DFT results

Calculations on BaRh2Ga2 [#139] with r2SCAN, from the optical spectrum yield a plasma frequency of the conduction electrons of 2.76 eV.
Calculations on Mn3FeS6 [#1] with HSE06 hybrid DFT yield a theoretical smallest direct band-gap energy E_g,dir of 2.07 eV.
Calculations on Sc2Hf3N4 [#164] with linear response in r2SCAN yield an electron-phonon coupling constant λ of 0.47.
Calculations on HfNb3C4 [R-3m] with r2SCAN, Reuss's bound at 300 K yield a B_R (300 K, r2SCAN) of 285.5 GPa.